When LaAgGe2Al in I-4m2 is calculated with GGA-PBEsol, the DOS near EF (about ±0.2 eV) is 0.351 states/eV per atom, the arithmetic mean of the Voigt and Reuss shear moduli is 29.05 GPa, the Young's modulus E in the Hill approximation is 78.24 GPa, the C11 is 141.7 GPa, the C12 is 52.16 GPa and the C13 is 63.55 GPa. We ran r2SCAN+rVV10 on Zr4Pt2NiPd in Pm, No. 6 (+0.8% biaxial strain in the (001) plane) and found that its DOS near EF (about ±0.2 eV) is 0.704 states/eV per atom. We ran optB88-vdW on Y2Nb2CSi2 in C2/m, No. 12 and found that its DOS near EF (about ±0.2 eV) is 0.676 states/eV per atom. When MnCo3Fe2Ni2 in P-4m2, No. 115 (on the lattice of MnCo3Pt2Ni2) is calculated with MS-B86bl, the DOS near EF (about ±0.2 eV) is 0.656 states/eV per atom, the near-EF spin polarization is -51.47 % and the largest local spin magnetic moment μ_spin is 3.610 Bohr magnetons. We ran r²SCAN on ZrPt3Ge2Si2 in Pm, No. 6 and found that its DOS near EF (about ±0.2 eV) is 0.343 states/eV per atom, its arithmetic mean of the Voigt and Reuss shear moduli is 46.31 GPa, its Young's modulus E in the Hill approximation is 125.3 GPa, its Poisson's ratio (Voigt–Reuss–Hill average) is 0.353, its polycrystalline P-wave velocity is 4.393 km s⁻¹ and its S-wave velocity of the polycrystalline material is 2.094 km s⁻¹. When YZn4In in Cmmm, No. 65 is calculated with LDA, the DOS near EF (about ±0.2 eV) is 0.312 states/eV per atom. When RuCo5Cu2 in Immm, No. 71 (+3% shear strain between [001] and [100]) is calculated with r²SCAN, the DOS near EF (about ±0.2 eV) is 0.755 states/eV per atom, the near-EF spin polarization is -52.41 %, the largest local spin magnetic moment μ_spin is 1.971 Bohr magnetons, the strain energy per atom is 3.709 meV atom⁻¹ and the shearing stress is 3.418 GPa. When Hf2Al2NbN5 in R-3m is calculated with TM, the DOS near EF (about ±0.2 eV) is 0.176 states/eV per atom. When Nb3Al2Mo4 in P-3m1 (-4.5% uniaxial strain along [1-100]) is calculated with vdW-DF, the DOS near EF (about ±0.2 eV) is 0.629 states/eV per atom. We ran r²SCAN on AgCu2Al4 in Cmmm and found that its DOS near EF (about ±0.2 eV) is 0.264 states/eV per atom. When La6Pt2Au in P-31m, No. 162 is calculated with BLYP, the DOS near EF (about ±0.2 eV) is 1.828 states/eV per atom. We ran r²SCAN on MgLa2CoO6 in R-3, No. 148 (+1.6% uniaxial strain along [0001]) and found that its DOS near EF (about ±0.2 eV) is 0.567 states/eV per atom, its near-EF spin polarization is -100 % and its largest local spin magnetic moment μ_spin is 0.748 Bohr magnetons. When Nb2Ir5Mn in Amm2, No. 38 is calculated with GGA-PBEsol, the DOS near EF (about ±0.2 eV) is 0.617 states/eV per atom, the near-EF spin polarization is -26.32 % and the largest local spin magnetic moment μ_spin is 2.153 Bohr magnetons. When TiSnSSe3 in Cm, No. 8 is calculated with MVS, the DOS near EF (about ±0.2 eV) is 0.158 states/eV per atom. We ran r²SCAN on In (indium metal) in I4/mmm, No. 139 (+1% uniaxial strain along [001]) and found that its DOS near EF (about ±0.2 eV) is 0.393 states/eV per atom and its Fermi velocity averaged over the Fermi surface is 16.58 10⁵ m/s. We ran r2SCAN+SOC on CuMg5 in P4/mmm, No. 123 (remark: doubtful) and found that its DOS near EF (about ±0.2 eV) is 0.333 states/eV per atom. We ran GGA-PBEsol on Mn2Fe3Co2Pt in C2/m (+1.2% uniaxial strain along [001]) and found that its DOS near EF (about ±0.2 eV) is 0.636 states/eV per atom, its near-EF spin polarization is 25.94 %, its largest local spin magnetic moment μ_spin is 2.975 Bohr magnetons, its strain energy per atom is 0.777 meV atom⁻¹ and its stress along the uniaxial loading direction (positive for tension) is 1.833 GPa. When TaIn2 in P6222, No. 180 (on the lattice of TaSn2) is calculated with r²SCAN, the DOS near EF (about ±0.2 eV) is 0.649 states/eV per atom. We ran PBEsol+SOC on LaPd in Pnma, No. 62 and found that its DOS near EF (about ±0.2 eV) is 0.707 states/eV per atom. We ran LDA on La2Sb2Te3 in R-3m and found that its DOS near EF (about ±0.2 eV) is 0.806 states/eV per atom, its arithmetic mean of the Voigt and Reuss shear moduli is 12.34 GPa, its Young's modulus E in the Hill approximation is 32.99 GPa, its C11 is 58.16 GPa, its C12 is 25.79 GPa and its C13 is 18.23 GPa. When Pb2SnHgS4 in P2/m, No. 10 is calculated with MS1, the DOS near EF (about ±0.2 eV) is 0.098 states/eV per atom. We ran WC on Pt5CuP in P4/mmm (+1.5% biaxial strain in the (001) plane) and found that its DOS near EF (about ±0.2 eV) is 0.820 states/eV per atom. When TaVMo in Imma, No. 74 is calculated with r²SCAN, the DOS near EF (about ±0.2 eV) is 0.447 states/eV per atom. When WCuAl in Imma, No. 74 is calculated with r2SCAN+rVV10, the DOS near EF (about ±0.2 eV) is 0.294 states/eV per atom.